Formula & Space group & System & Method & Remark & Result \\
\hline
Sr9In3O2 & P-3, #147 & substitutional lead impurity at the indium site (site 1 of 2), substitution level 1/9 & WC & - & N(E) within ~0.4 eV of E_F 0.756 states/eV per atom \\
Ga2AlSb3 & Pmm2, #25 & substitutional cadmium impurity at the gallium site (site 2 of 3), substitution level 1/8 & r2SCAN+D3(BJ)-ATM & - & substitution energy E_sub 0.78 eV \\
Cd2ZnSeTe2 & I-4m2, #119 & (100) surface plane, 6.6-Å-thick slab & PET-MAD-S 1.6 (machine-learned potential) & - & E_surf 0.36 J/m² \\
AgCu2Al & P4mm, #99 & (110) surface plane, 8.7-Å-thick slab & DFT-LDA & doubtful: it includes the strain energy of another functional's geometry & E_surf 1.41 J/m² \\
PbFCl-type GdOCl & - & (100) surface plane, 5.8-Å-thick slab & HSE03 & - & electron affinity χ 1.58 eV \\
Sr2CaTcO6 & I4/m, #87 & - & DFT (PBEsol) & - & volume per atom 13.4 Å3/atom \\
KNaAsH & P3m1, #156 & - & DFT (PBEsol) & - & elastic modulus C44 4.16 GPa; Poisson's ratio (Voigt–Reuss–Hill average) 0.283; polycrystalline longitudinal elastic wave velocity v_l 3.472 km/s; speed of sound (shear waves, polycrystal) 1.911 km/s; Debye temperature from elastic constants 220.0 K \\
Cd5S3Se2 & Imm2, #44 & - & HISS & - & computed E_g (direct) 2.082 eV \\
Mg2Zn3S4Te & Cm, #8 & neutral vacancy on the magnesium sublattice (3-fold site), 30-atom host supercell, chemical potentials taken from the elemental phases & DFT (PBEsol) & - & E_f 3.93 eV \\
LiH2N & - & Ni substituting for Li in a sheet, 12.5% Ni & DFT (PBEsol) & doubtful & electron affinity χ 2.12 eV \\
HgZn3S4 & Pmn21, #31 & substitutional cadmium impurity at the zinc site (site 1 of 2), substitution level 1/12 & r2SCAN meta-GGA & - & computed widest gap in the density of states around E_F 1.675 eV; computed E_LUMO − E_HOMO 1.675 eV \\
Na2ZrGe2SO6 & P-1, #2 & middle dopant pair & r2SCAN+D3(BJ) & - & pair association energy (negative favors association) -0.686 eV \\
ilmenite NiTiO3 & R-3, #148 & substitutional niobium impurity at the titanium site, substitution level 1/8 & optB88-vdW & not the ground state & net spin magnetic moment per cell 15 Bohr magnetons; maximum local spin moment 1.474 Bohr magnetons \\
Cu9Al2Ge & P4/mmm & Sb substituting for Ge, 1 in 4 & r2SCAN+rVV10 & - & N(E) within ~0.4 eV of E_F 0.287 states/eV per atom \\
Sn2Ge3SeTe4 & R3m, #160 & - & PET-OMAD-S (machine-learned potential) & - & elastic modulus C44 34.58 GPa; Poisson's ratio (Voigt–Reuss–Hill average) 0.250; polycrystalline longitudinal elastic wave velocity v_l 3.271 km/s; speed of sound (shear waves, polycrystal) 1.889 km/s; Debye temperature from elastic constants 208.1 K \\
Sc4AuGa3 & P4/mmm, #123 & substitutional platinum impurity at the gold site, substitution level 1/4 & TASK & - & N(E) within ~0.4 eV of E_F 0.461 states/eV per atom \\